{"compound": "Pd3Au", "space_group": "Pm-3m", "system": "on the lattice of Ag3Au", "method": "DFT (PBE)", "N(E) within ~0.2 eV of E_F [states/eV per atom]": 1.427}
{"compound": "TaNb3VN5", "space_group": "R3m", "method": "optB88-vdW", "N(E) within ~0.2 eV of E_F [states/eV per atom]": 0.582}
{"compound": "LaSc", "space_group": "P4/mmm", "method": "DFT (LDA)", "N(E) within ~0.2 eV of E_F [states/eV per atom]": 1.028, "average Fermi velocity [10⁵ m/s]": 4.098}
{"compound": "TiWNi4", "space_group": "C2/m", "method": "DFT (r2SCAN)", "N(E) within ~0.2 eV of E_F [states/eV per atom]": 0.582}